Mg₃ZnCd₂S₃Se₃ (space group P31m, no. 157) by HSEsol (remark: doubtful: it includes the strain energy of another functional's geometry) => formation energy referenced to the P3m1 phases of MgCdSSe and MgZnSSe -4.255 meV atom⁻¹